Crystal, Symmetry, System, Theory, Remark, Result, measured
Si3Ge (P-4m2) with Te on 1.56% of the Ge sites (1.9×10²⁰ cm⁻³), -, "ordered alloy, periodic array of neutral dopants, at the undoped r2SCAN lattice, no spin-orbit coupling", LAK on r²SCAN geometries, not checked against measurements; its carriers are neither clearly free nor bound; the conduction band edge is ill-defined, conduction band edge shift ΔEc on doping (lowest split level) -0.162 eV; spectral weight of the lowest level of the split conduction band edge 76 %; ΔE of the second-lowest split CBM level (doped minus undoped) 0.210 eV; unfolded spectral weight of the second-lowest component of the split conduction band minimum 17 %, -
lead-doped R3m InGaZnO4 with a dopant concentration of 1.4×10²¹ cm⁻³ (11.1% of the gallium sites), -, "layered Ga/Zn ordering, periodically repeated neutral impurities, r2SCAN lattice of the pure host crystal, spin-orbit coupling not included", HSE06 on r²SCAN geometries, not checked against measurements, calculated mean position of the majority-spin Pb s level in the band gap with respect to the valence band top 2.00 eV; calculated onset of the majority-spin Pb s-derived gap state above the VBM 1.93 eV; calculated maximum energy of the majority-spin Pb s-derived gap states above the VBM 2.08 eV; majority-spin in-gap Pb s level occupation 100 %; Pb site projection of the spin-majority Pb s-derived gap state 36 %, -
amorphous SiO2 with 4.1 OH per nm², -, "band of the bend of OH bonded to Si (the highest in wavenumber of 3 such; one mode per cell) at the reacting site after the step O-H* + SiH3(NiPr2) → O-SiH3* + HNiPr2, 1.5 nm² cell", rev-vdW-DF2, "not checked against measurements; one small patch, and a learned potential made the glass; the product may have lower forms", IR band intensity per simulation cell (electric field along the surface normal) 18 km/mol, -
bare Si0.5Ge0.5(100)-p(2×2) with asymmetric dimers, -, "one impact of a neutral 5 eV H atom, normal incidence, impact parameters 0.80 Å to top-layer Ge and 1.81 Å to Ge at depth 1.5 Å, slab at 0 K, depth measured from the topmost host atom, positive inward", r²SCAN molecular dynamics, "one trajectory, not a mean", depth of the incident particle at 10.4 fs -0.54 Å; depth of the incident particle at 12.3 fs -0.53 Å; depth of the incident particle at 18.4 fs -0.45 Å; depth of the incident particle at 23.8 fs -0.31 Å; depth of the incident particle at 31.4 fs -1.05 Å; depth of the incident particle at 37.5 fs -1.84 Å, -
zinc-blende indium phosphide, F-43m, "H–B complex (H_i–B_In), charge 0, spin 1/2, about C3v symmetry, nucleus: In with 4 P at 2.55 to 2.58 Å, 6.67 Å from the atom with the most spin, mean of 3 alike", HSE06, this charge is never the stable one; the isotropic part lacks core polarization, A(¹¹⁵In) principal value (smallest in magnitude) 60.4 MHz; principal ¹¹⁵In hyperfine coupling constant of intermediate magnitude 61.3 MHz; principal ¹¹⁵In hyperfine coupling constant of largest magnitude 71.9 MHz, -
wurtzite gallium nitride, -, "N–Si complex (N_i–Si_Ga), most stable configuration of each charge state", HSE06, not checked against measurements, lowest eigenvalue of the elastic dipole tensor in charge state 0 (positive for lattice expansion) 2.8 eV; middle principal value of the elastic dipole tensor Pij at q = 0 (positive = expands the crystal) 6.5 eV; largest principal value of the elastic dipole tensor in charge state 0 (positive for lattice expansion) 15.3 eV, -
ordered Mg0.5Zn0.5Se, P-4m2, "Li dopant on a Mg site (Li_Mg), ordered compound, μi set to the pure elements", rev-vdW-DF2 with HSE06 band edges, not checked against measurements, "defect formation enthalpy with the Fermi energy at midgap 0.79 eV; energetically most favorable charge state, Fermi level halfway between VBM and CBM -1 e", -
"hydroxylated hexagonal La2O3(0001), with 10.0 OH per nm²", -, "F atom (in ClF, which has no bond to the surface; bonded to Cl) of reacted ClF3 (split into ClF2 (on La) and F (on La)), coverage 0.83 per nm²", HSE06 ΔSCF on r²SCAN+rVV10 geometries, "not checked against measurements; one of several forms of this termination; the surface is metastable, as it has a lower form; other products may be lower; a little less sure, as it converged slowly", "F 1s chemical shift referenced to gas-phase ClF3, mean of 3 F bonded to Cl -4.50 eV", -
wurtzite AlN, P63mc, "Ga on Al's site next to a vacancy of Al, charge -3, atom: N with 2 Al at 1.78 Å and 1 Ga at 1.85 Å, 1.9 Å from the defect", r²SCAN, -, ground-state Bader charge of N -2.09 e; Bader charge difference Δq of N (defective minus pristine crystal) 0.32 e, -
HfC, Fm-3m, "dissolved Sc, rich limits set by the pure elements or spontaneous vacancies, ignoring other compounds", r²SCAN, this method missed its lab check; this route is in doubt, "equilibrium activation energy for diffusion by the Hf vacancy mechanism, relative to its most stable site (Hf-rich limit) 13.31 eV; C-rich equilibrium activation enthalpy of diffusion via V_Hf, with its most stable site as the zero of energy 11.87 eV", -
amorphous In-Ga-Zn oxide (In:Ga:Zn = 3:2:1), -, "O atom (bonded to 2 In and 2 Ga; to 1 In and 2 Ga without the defect; 2.56 Å from the defect) at an O vacancy holding one H (charge -1; as H on metal; the missing O was bonded to 1 In, 1 Ga and 1 Zn; nearest metals In at 1.9 Å, Ga at 2.0 Å, Zn at 2.4 Å, In at 2.5 Å and Ga at 3.0 Å)", HSE06 on r²SCAN geometries, "such values missed their lab check; a learned potential made the glass; it may ionize in a larger cell; metals trap two of the electrons, and in HSE06 such forms are almost never as stable as charge +1; includes a lasting rearrangement of the glass", oxygen-17 quadrupolar coupling C_Q 1.65 MHz, -
single molybdenum atom on the (100) face of tantalum, -, -, r²SCAN+rVV10, -, "dTS(ad–Ta), shortest, lowest-barrier hop 2.32 Å; height h at the TS of the most favorable hop, above the top atom of the clean surface 1.08 Å; QTAIM (Bader) charge at the saddle point of the lowest-barrier hop -0.63 e; abs(ms) of the adatom from Hirshfeld partitioning, saddle point of the lowest-barrier hop 0.33 μ_B", -
amorphous indium-zinc oxide (1:1 In:Zn), -, "In atom (with a share of the trapped electrons; neighbours O at 2.13, 2.15, 2.23 and 2.28 Å; nearest metal Zn at 2.61 Å; 4.44 Å from the defect) at interstitial H (charge -1; as a hydroxyl; nearest metals Zn at 2.3 Å, In at 2.5 Å, Zn at 2.5 Å, Zn at 2.7 Å and In at 3.0 Å)", HSE06 ΔSCF on r²SCAN geometries, "not checked against measurements; a learned potential made the glass; it may ionize in a larger cell; metals trap two of the electrons, and in HSE06 such forms are almost never as stable as charge +1; includes a lasting rearrangement of the glass; without the cell's charged background, about 0.2 eV higher per unit of positive charge", XPS chemical shift ΔEb of the In 3d level relative to its mean in the defect-free film -0.84 eV, -
"a rearranged form of bare C54-TiSi2(001), after adsorbing 7.7 F per nm²", -, 1.57 nm² cell, r²SCAN+rVV10, "a rebuilt layer, which a real surface needn't reach", broken back-bond count per simulation cell 35, -
zircon (ZrSiO4), -, "Pd dopant on a Zr site (Pd_Zr), using elemental reference phases for the atomic chemical potentials", r²SCAN with HSE06 band edges, not checked against measurements, "defect formation enthalpy with the Fermi energy at midgap 11.91 eV; energetically most favorable charge state, Fermi level halfway between VBM and CBM -2 e", -
LaSi2, I41/amd, interstitial N next to a vacancy of La, RPBE, not checked against measurements, "formation energy relative to the most stable N site in the extreme La-rich limit, where a native defect has zero formation energy 2.61 eV; formation energy relative to the most stable N site in the extreme Si-rich limit, where a native defect has zero formation energy 0.00 eV; E_f − E_f,min for N sites at mid-range chemical potentials 0.99 eV", -
near-interface H_i at the GaAs(001)/pseudomorphic Al0.25Ga0.75As interface, -, "5.6 Å into the Al0.25Ga0.75As from interface 1, bonded to 1 As + 1 Ga at charge +1, bonded to 1 Al at charge -1", HSE06, one site in one model; a metastable level; its depth differs with its charge; this method missed its lab check, defect transition level (0/-1) above EV of GaAs 0.12 eV; depth of the (0/-1) level below the GaAs conduction band minimum 1.12 eV; defect transition level (0/-1) above EV of Al0.25Ga0.75As 0.26 eV; depth of the (0/-1) level below the Al0.25Ga0.75As conduction band minimum 1.31 eV, -
HfSiO4, I41/amd, Cu on Si's site, HSE06, -, "shortest Cu–O bond length, q = -2 1.84 Å; displacement of Cu from the lattice site in charge state -2 0.04 Å; shortest Cu–O bond length, q = -3 1.88 Å; displacement of Cu from the lattice site in charge state -3 0.06 Å", -
molybdenum mononitride, Pnma, Rh dopant on a N site (Rh_N), RPBE on r²SCAN geometries, "not checked against measurements; the perfect host can distort, which makes this less sure", "heat of solution of rhodium (references: bulk Rh, N2) 5.01 eV", -
rhodium (320), Fm-3m, unreconstructed (110) vicinal, PBEsol, not checked against measurements, work function φ 4.7 eV, "Rh (Fm-3m): work function = 4.65 eV (mean of literature values, surface cleanliness less certain)"
"(2×1)-reconstructed Si(100) surface with one Si–NH2 and one Si–H per dimer, all Si–NH2 on the same side of the row", -, "Si atom (in SiH3; bonded to 3 H, and to N of the surface) of reacted Si2H6 (split into H5NSi (with NH2 from the slab, with no bond to the surface) and SiH3 (on Si)), surface coverage 0.85 nm⁻²", r²SCAN on r²SCAN+rVV10 geometries, other products may be lower, "ground-state Bader charge of Si 2.74 e; final-state Bader charge of Si, including the core-hole charge 2.10 e; number of electrons gained by the adsorbate on core-hole formation from Bader analysis, which overestimates the charge transfer 0.58", -
β-ZrF4(100) with one added ZrF4 unit, -, "reaction ZrBr* + F* + HBr(g) → ZrBr2* + HF(g) at the added Zr atom (originally bonded to 6 F), in-plane supercell area: 1.54 nm2", HSE06-D3(BJ)//r²SCAN+rVV10, not checked against measurements, energy change on ligand uptake 0.24 eV, -
surface-hydroxylated m-HfO2(-111) (2.3 OH_t and 2.3 OH_br per nm²), -, "surface Hf atom (bonded to 6 O, and to O of the adsorbate; 1.9 Å below the adsorbate-free surface's top heavy atom) beside the adsorbed product of the step O-Ta(NMe2)4* + H2O → O-Ta(NMe2)3(OH)* + HNMe2 (earlier: Ta(NMe2)5 binds at O-H and loses NMe2 as HNMe2), surface coverage 0.76 nm⁻²", PBEsol ΔSCF on r²SCAN+rVV10 geometries, "its lab check passed, but had no case like this; the product may have lower forms; less sure for a transition metal in a compound", hafnium 4f7/2 core-electron binding energy shift (ΔCEBE) from the same level in the substrate -0.02 eV, -
"yttrium-doped Hf0.5Zr0.5O2 in the polar Pca2_1 phase, Y on 12.5% of cation sites with compensating V_O on 3.12% of O sites", -, "polar-phase (111) in-plane lattice, ε∥ = +2%, this phase in its lowest-energy epitaxial orientation, single quasirandom Hf14Zr14Y4O62 supercell", r²SCAN+rVV10, not checked against measurements; the best-oriented polar phase is strongly distorted, calculated VBM–CBM gap (counting any defect levels) 4.1 eV, -